Computed values

| compound | symmetry | case | theory | calculated band gap [eV] |
|---|---|---|---|---|
| tetragonal Zr8Cu(001) surface | #139 | 4.2-Å-thick slab | r2SCAN+D3(BJ) | 0.00 |